According to DD-PBE0 on HSE06 geometries, the La_Hf–Ta_Hf center in baddeleyite-type HfO2 (charge +1, spin 1/2, about C1 symmetry, nucleus: Hf with 7 O at 2.03 to 2.28 Å, 3.89 Å from the atom with the most spin) (remark: the isotropic part lacks core polarization) has a ¹⁷⁷Hf Fermi contact hyperfine interaction of 2.66 MHz and a dipolar ¹⁷⁷Hf hyperfine coupling constant T (A∥ = a_iso + 2T) of 2.91 MHz.